r2SCAN with a full core hole gives an O atom (neighbours Zn at 1.83 Å (which has 3 O), Zn at 1.94 Å (4 O), In at 2.03 Å (5 O)) in low-density amorphous InGaZnO$_4$ (4.75 g/cm³) (defect-free, melt-quenched sample 2, broadened by 1 eV, energy scale aligned to the experimental peak of ZnO) (remark: not checked against measurements; a learned potential made the glass) an O K-edge absorption intensity at the top of peak 1 of 2 (as a cross section) of 0.77 Mb and an O K-edge absorption cross section at the 2nd of 2 peaks of 0.84 Mb. DFT-r2SCAN predicts that a Ge dangling bond back-bonded to three Ge atoms near the GeO$_2$/Ge(001) interface (0.9 Å into the Ge from interface 1, total charge 0, reaction: Ge-H + H′2 → Ge-H′ + HH′) (remark: one path at one site in one model; not checked against measurements) has an initial state (IS) energy with the noninteracting neutral passivated defect and H$_2$ gas molecule as the reference of 0.14 eV, a transition state (TS) energy with the non-interacting neutral passivated defect and H$_2$ gas molecule as the reference of 3.02 eV and a product-state energy referenced to the isolated neutral passivated defect and gaseous H$_2$ of 0.11 eV. RPBE on rescaled r2SCAN geometries gives O trapped at a vacancy of Mo in Mo3Si (Pm-3n) (O next to 1 Si and 2 Mo, including the vacancy's formation, O taken from H2O with release of H2, removed Mo referred to the pure element) (remark: not checked against measurements) an energy of solution ΔE$_{sol}$ (ZPE not included) of 3.38 eV and a dissolution energy with r2SCAN zero-point correction of 3.16 eV. ωB97M-V//ωB97X-D3(BJ) predicts that the gas-phase dissociation In(hfac)⁻ → In + hfac⁻ (hfac: hexafluoroacetylacetonato) (remark: not checked against measurements) has a reaction energy for dissociation at 0 K of 1.80 eV. ωB97X-D3(BJ) gives the reactant complex of the gas-phase reaction Si(CH3)3(NHSi(CH3)3) + SiH3OH → Si(CH3)3(OSiH3) + Si(CH3)3(NH2) (singlet; second reactant: a molecular model of a lone silanol, in its smallest model; surface modeled: silica) a H-N internuclear distance for the bond formed in going from reactants to products of 1.90 Å and a Mayer bond order of the new H–N bond made by the reaction of 0.10. RPBE//rev-vdW-DF2 predicts that adsorbed SiBr on Mo(321) (remark: the same calculation in rev-vdW-DF2 missed its lab check) has a formation energy E$_f$ with respect to gaseous SiH$_4$, HBr and H$_2$ of -1.78 eV. PBE0-D3(BJ)//ωB97X-D3(BJ) gives the gas-phase ion-pair formation e⁻ + MoOBr2 → MoBr2⁺ + O⁻ + e⁻ (remark: not checked against measurements) a thermochemical threshold at 0 K of 13.47 eV. PBEsol + Boltzmann transport with a constant mean free path gives cubic Sr-Pb compound SrPb$_3$ (Pm$\bar{3}$m, #221) (at the r2SCAN equilibrium geometry) (remark: not checked against measurements; the lattice has imaginary phonons at 295 K in one or more functionals) a three-axis-averaged transverse orbital Δρ/ρ(0) at Bℓ = 100 T nm (ℓ the mean free path) of 6.9 %, a three-axis-averaged transverse orbital Δρ/ρ(0) at Bℓ = 1000 T nm (ℓ the mean free path) of 140 %, an orbital contribution to the longitudinal magnetoresistance at Bλ = 100 T nm, averaged over x, y and z of 2.5 % and an orbital contribution to the longitudinal magnetoresistance at Bλ = 1000 T nm, averaged over x, y and z of 22 %. transition-state theory on optB88-vdW//r2SCAN+rVV10 predicts that the reaction Ru(C5H5)* + H2 → RuH* + CpH on amorphous SiO2 with 4.1 OH per nm², carrying the product of O-H* + RuCp2 → O-Ru(C5H5)* + CpH (1.45 nm² slab cell, gas phase at 10 Pa) (remark: not checked against measurements; a lower path may exist; a structure isn't fully relaxed; one patch of a glass that a learned potential made; the precursor's own reaction is doubtful; the slab has a lower form) has an Arrhenius activation energy at 250 °C, relative to the adsorbed state of 1.28 eV, a log10 of the forward rate constant from the adsorbed state (s⁻¹) at 250 °C of 0.1, a common logarithm of the rate coefficient for the reverse process (per second) at 250 °C of 5.6 and a log10 of the one-way (forward) rate per site in s⁻¹ at 250 °C, with no reverse reaction of -7.8. PBE0-D3(BJ)//ωB97X-D3(BJ) gives the gas-phase dissociative ionization e⁻ + Ir(MeCp)(CO)2 → Ir(MeCp)(CO) + CO⁺ + 2 e⁻ (remark: not checked against measurements; a ground state's spin is unsure) a thermochemical threshold at 0 K of 17.05 eV. r2SCAN + Landauer transport predicts that substitutional Al on the Ru site at the Σ5(310)[001] symmetric tilt grain boundary of CsCl-type RuAl (boundary loaded with 3.55 solute atoms per nm²) (remark: this method missed its lab check on pure metals' clean boundaries; may not be converged) has a change in specific resistance relative to the clean grain boundary of -0.090 fΩ m², an AR of 2.30 fΩ m², an average probability of electron reflection of 75.0 % and a Landauer conductance per unit area of 0.3262 ×10¹⁵ S/m². HSE06 ΔSCF on r2SCAN geometries gives a Mg–C defect pair (Mg$_\text{Si}$–C$_\text{N}$) in β-Si$_3$N$_4$ (P6$_3$/m, #176) (charge -1, on the N site with 3 Si at 1.73 Å, atom: C with 1 N at 1.67 Å, 2 Si at 1.82 to 1.83 Å and 1 Mg at 2.10 Å, part of the defect) (remark: such values missed their lab check) a C 1s binding energy minus that of carbon substituting for silicon in charge state 0 of -6.86 eV.